- chlorinated monoclinic HfO2(-111), with 2.3 terminal Cl and 6.9 bridging Cl per nm², tricarbonyl(2,3-dimethylbutadiene)ruthenium adsorbed, 1.31 nm² cell: ωB97M-V//r²SCAN+rVV10 (remark: not checked against measurements; includes the strain of a crowded layer) molecular adsorption energy (negative if bound) -0.70 eV
- TiN(111), with a full layer of O in the places of the next N, and H on one O in three, carrying the product of O-H* + CoCp2 → O-Co(C5H5)* + CpH, reaction Co(C5H5)* + H2 → CoH(C5H5)* + H* (with that H on an atom that held the fragment), 0.93 nm² cell, gas at 10 Pa: transition-state theory on r²SCAN+rVV10 (remark: not checked against measurements; the precursor's own reaction is doubtful; the reference surface isn't in its lowest form; with estimated vibrations) lg(A/s⁻¹) for the forward reaction of the adsorbed reactant, T = 250 °C 9.7, lg(k/s⁻¹) for the reaction starting from the adsorbed state, 250 °C 5.9
- bare W(110), reaction Hf(NMe2)4 → C8H23HfN4* + H* (by C-H scission; Hf(NMe2)4 = tetrakis(dimethylamido)hafnium) at a full inhibitor layer of benzenethiol (bound by PhSH → C6H5S* + ½ H2; 2.0 per nm²), less one molecule per cell,, 1.48 nm² cell: r²SCAN+rVV10 (remark: not checked against measurements) transition-state energy referenced to the reactants at infinite separation -1.98 eV, E_a from the adsorbed state 0.36 eV, ΔE‡ shift of the TS level by the inhibitor (inhibited − uninhibited, best site on each) 1.64 eV, energy of the adsorbed products relative to the separated reactants -2.70 eV
- bare copper(100), reaction MoCl5 → MoCl4* + Cl* at a full inhibitor layer of butanethiol (bound by BuSH → C4H9S* + ½ H2; 5.9 per nm²), 1.01 nm² surface unit cell: rev-vdW-DF2//r²SCAN+rVV10 (remark: not checked against measurements; a product has no bond to the surface, and might desorb) energy of the adsorbed products relative to the separated reactants -0.36 eV
- bare ruthenium(0001), RuO4 adsorbed on a full inhibitor layer of butyltrihydroxysilane (bound by Si(nBu)(OH)3 → SiC4H11O3* + ½ H2; 5.1 per nm²), 1.57 nm² surface unit cell: rev-vdW-DF2//r²SCAN+rVV10 (remark: not checked against measurements; the adsorbed precursor is ionized, so this holds only at about one per cell) molecular adsorption energy (negative if bound) -0.75 eV
- (101) face of α-cristobalite (SiO2) bearing 4.9 NH2 groups per square nanometer, reaction N-H* + MoOCl4 → N-MoOCl3* + HCl, 10 Pa gas pressure, 1.63 nm² cell: transition-state theory on HSE06-D3(BJ)//r²SCAN+rVV10 (remark: r2SCAN+rVV10 missed its lab check on sticking probabilities; the adsorbed by-product has given its proton to another atom; the slab has a lower form; the surface is metastable, as it has a lower form) log10 k_r (reverse reaction, k_r in s⁻¹) at 250 °C 3.3